thermal ALD of Ru on Ru(10-15) from Ru(chd)(CO)3, then O2, then H2 (doses: 10 Pa for 2 s then 100 Pa for 10 s then 100 Pa for 10 s, with 5 s purges, chd: 1,3-cyclohexadiene) was studied in a mean-field microkinetic model on optB88-vdW//rev-vdW-DF2 (worse than guessing on published processes) (remark: this model missed its lab check; every site acts as a step edge in the model; the precursor already loosens a ligand as it lands; the model has no sink for the precursor's carbon, so any that stays limits growth; saturation is unsure, as dense layers rebuild the surface; no growth of Ru; that may be false, as this functional puts deposition too far uphill; a gap in growth may be false, as a full layer can jam in the model), where its net number of Ru atoms deposited per unit area per cycle at 100 °C equals 0.018 atoms/nm².